- orthorhombic SrCaAuAl intermetallic (space group No. 38), neutral vacancy on the Ca sublattice, cell size N$_{atoms}$ = 24: r2SCAN meta-GGA avg. 1NN radial relaxation around the defect (+ outward, − inward) 0.154 Å, max. displacement of host atoms 0.342 Å
- trigonal calcium platinum boride (CaPt$_3$B) (space group No. 162), neutral vacancy on the Pt sublattice, cell size N$_{atoms}$ = 30: r2SCAN meta-GGA avg. 1NN radial relaxation around the defect (+ outward, − inward) -0.006 Å, max. displacement of host atoms 0.080 Å
- orthorhombic NaNpCO$_5$ (space group No. 31), neutral vacancy on the O sublattice (site 4 of 4), cell size N$_{atoms}$ = 32: DFT (PBEsol) avg. 1NN radial relaxation around the defect (+ outward, − inward) -0.121 Å, max. displacement of host atoms 0.123 Å
- tetragonal ordered InAs$_{0.25}$Sb$_{0.75}$ (space group No. 121), neutral In-on-As antisite, cell size N$_{atoms}$ = 32: r2SCAN meta-GGA avg. 1NN radial relaxation around the defect (+ outward, − inward) 0.139 Å, max. displacement of host atoms 0.177 Å
- tetragonal Au$_{12}$CuIn$_3$ intermetallic (space group No. 123), neutral vacancy on the Au sublattice (site 2 of 5), cell size N$_{atoms}$ = 32: r2SCAN meta-GGA avg. 1NN radial relaxation around the defect (+ outward, − inward) -0.036 Å, max. displacement of host atoms 0.072 Å
- orthorhombic Rh$_3$CuAl$_4$ intermetallic (space group No. 47), neutral vacancy on the Cu sublattice, cell size N$_{atoms}$ = 32: r2SCAN meta-GGA avg. 1NN radial relaxation around the defect (+ outward, − inward) -0.070 Å, max. displacement of host atoms 0.094 Å
- rhombohedral Fe$_3$Co$_4$ intermetallic (space group No. 160), neutral vacancy on the Co sublattice (next to 2 Co and 6 Fe), cell size N$_{atoms}$ = 28: DFT (PBEsol) avg. 1NN radial relaxation around the defect (+ outward, − inward) -0.070 Å, max. displacement of host atoms 0.095 Å
- ZnGa2GeO6 (space group P-3m1), neutral Ga-on-Zn antisite, 40-atom cell: r2SCAN meta-GGA avg. 1NN radial relaxation around the defect (+ outward, − inward) -0.088 Å, max. displacement of host atoms 0.090 Å
- monoclinic barium gallium tin antimonide (BaGaSnSb$_3$) (space group No. 11), neutral vacancy on the Sb sublattice (next to 2 Ba, 3 Ga and 1 Sn), cell size N$_{atoms}$ = 24: r2SCAN meta-GGA avg. 1NN radial relaxation around the defect (+ outward, − inward) -0.164 Å, max. displacement of host atoms 0.394 Å
- tetragonal hafnium nickel arsenide (HfNi$_7$As$_2$) (space group No. 139), neutral vacancy on the Ni sublattice (4-fold site), cell size N$_{atoms}$ = 50: r2SCAN meta-GGA avg. 1NN radial relaxation around the defect (+ outward, − inward) -0.143 Å, max. displacement of host atoms 0.145 Å
- cubic PtSbS (space group No. 198), neutral S-on-Pt antisite, cell size N$_{atoms}$ = 24: r2SCAN meta-GGA avg. 1NN radial relaxation around the defect (+ outward, − inward) 0.161 Å, max. displacement of host atoms 0.171 Å
- orthorhombic silver gallium germanide (Ag$_{14}$GaGe) (space group No. 38), neutral vacancy on the Ag sublattice (site 7 of 7), cell size N$_{atoms}$ = 32: r2SCAN meta-GGA avg. 1NN radial relaxation around the defect (+ outward, − inward) -0.043 Å, max. displacement of host atoms 0.104 Å
- hexagonal Sr$_5$InGa$_5$ intermetallic (space group No. 187), neutral vacancy on the Sr sublattice (14-fold site), cell size N$_{atoms}$ = 33: DFT (PBEsol) avg. 1NN radial relaxation around the defect (+ outward, − inward) -0.110 Å, max. displacement of host atoms 0.610 Å
- tetragonal TiCoPdGa intermetallic (space group No. 119), neutral Co-on-Pd antisite, cell size N$_{atoms}$ = 32: r2SCAN meta-GGA avg. 1NN radial relaxation around the defect (+ outward, − inward) -0.056 Å, max. displacement of host atoms 0.095 Å
- Ta4MoSe10 (space group Cm), neutral Se vacancy (site 1 of 10), 45-atom cell: r2SCAN+D3(BJ) avg. 1NN radial relaxation around the defect (+ outward, − inward) 0.446 Å, max. displacement of host atoms 1.638 Å
- rhombohedral yttrium cobalt germanide (Y$_2$Co$_3$Ge) (space group No. 166), neutral vacancy on the Y sublattice, cell size N$_{atoms}$ = 24: r2SCAN meta-GGA avg. 1NN radial relaxation around the defect (+ outward, − inward) -0.042 Å, max. displacement of host atoms 0.756 Å
- Pb2SnS2Te (space group P3m1), neutral Sn-on-Pb antisite (site 2 of 4), 36-atom cell: HSE06 hybrid DFT avg. 1NN radial relaxation around the defect (+ outward, − inward) -0.060 Å
- indium(II) telluride-II, neutral In-on-Te antisite, cell size N$_{atoms}$ = 32: r2SCAN meta-GGA avg. 1NN radial relaxation around the defect (+ outward, − inward) -0.070 Å, max. displacement of host atoms 0.070 Å
- tetragonal Hf$_3$Au$_5$ intermetallic (space group No. 123), neutral vacancy on the Au sublattice (site 2 of 3), cell size N$_{atoms}$ = 32: r2SCAN meta-GGA avg. 1NN radial relaxation around the defect (+ outward, − inward) -0.086 Å, max. displacement of host atoms 0.419 Å
- trigonal ordered TaPtSe$_{2.5}$Te$_{1.5}$ (space group No. 156), neutral Se-on-Te antisite (site 2 of 3), cell size N$_{atoms}$ = 36: r2SCAN+D3(BJ) avg. 1NN radial relaxation around the defect (+ outward, − inward) -0.087 Å, max. displacement of host atoms 0.090 Å
- orthorhombic ordered In$_{0.2}$Al$_{0.8}$P$_{0.2}$As$_{0.8}$ (space group No. 44), neutral P-on-In antisite, cell size N$_{atoms}$ = 50: r2SCAN meta-GGA avg. 1NN radial relaxation around the defect (+ outward, − inward) -0.084 Å, max. displacement of host atoms 0.102 Å
- Pd6CuBi (space group P4/mmm), neutral Pd-on-Bi antisite, 32-atom cell: r2SCAN meta-GGA avg. 1NN radial relaxation around the defect (+ outward, − inward) -0.045 Å, max. displacement of host atoms 0.063 Å
- MgCoF5 (space group C2/c), neutral F vacancy (site 3 of 3), 28-atom cell: r2SCAN meta-GGA (remark: not the ground state) avg. 1NN radial relaxation around the defect (+ outward, − inward) 0.201 Å, max. displacement of host atoms 0.697 Å
- PdAl5 (space group I4/mcm), neutral Al vacancy (10-fold site), 48-atom cell: r2SCAN meta-GGA avg. 1NN radial relaxation around the defect (+ outward, − inward) -0.090 Å, max. displacement of host atoms 0.148 Å